Formula  Symmetry  Theory  ω_p,intra [eV]
Bi2 Ra1 Zn1  I4/mmm, No. 139  r2SCAN+rVV10, from the optical spectrum  3.75
Ge1 In1 Pt1  P4/nmm, No. 129  r2SCAN, from the optical spectrum  6.00
As2 Ni7 Zn1  I4/mmm, No. 139  r2SCAN, from the optical spectrum  4.05
C1 Cl1 La2  R-3m, No. 166  r2SCAN, from the optical spectrum  3.50
Nd1 Pr2 Si2  P4/mbm, No. 127  r2SCAN, from the optical spectrum  2.34
Br1 Hf1 S1  Pmmn, No. 59  r2SCAN+rVV10, from the optical spectrum  4.20
Al1 La2 Pt4 Si3  P-4m2, No. 115  r2SCAN, from the optical spectrum  4.31
Nb1 O4 Ru1  Cmmm, No. 65  r2SCAN, from the optical spectrum  2.80